Rb2Sn2O3 (#63) by r²SCAN with spin-orbit coupling -> VBM spin splitting (r2SCAN) 0.000 meV, αR (VBM, r2SCAN) 0.00 eV Å, conduction-band-edge spin splitting calculated with r²SCAN 0.000 meV, r2SCAN Rashba coefficient αR at the CBM 0.00 eV Å, valley splitting Δv of the valence band edge at the r²SCAN level 0.000 meV
LuOAt (#129) by r²SCAN with spin-orbit coupling -> VBM spin splitting (r2SCAN) 0.000 meV, αR (VBM, r2SCAN) 0.00 eV Å, conduction-band-edge spin splitting calculated with r²SCAN 0.000 meV, r2SCAN Rashba coefficient αR at the CBM 0.00 eV Å, valley splitting Δv of the valence band edge at the r²SCAN level 0.000 meV
TlAlO2 (#155) by r²SCAN with spin-orbit coupling -> VBM spin splitting (r2SCAN) 0.000 meV, αR (VBM, r2SCAN) 0.00 eV Å, conduction-band-edge spin splitting calculated with r²SCAN 94 meV, valley splitting Δv of the valence band edge at the r²SCAN level 0.000 meV
Hg2InTaO6 (#148) by r²SCAN with spin-orbit coupling -> VBM spin splitting (r2SCAN) 0.000 meV, αR (VBM, r2SCAN) 0.00 eV Å, conduction-band-edge spin splitting calculated with r²SCAN 0.000 meV, r2SCAN Rashba coefficient αR at the CBM 0.00 eV Å, valley splitting Δv of the valence band edge at the r²SCAN level 0.000 meV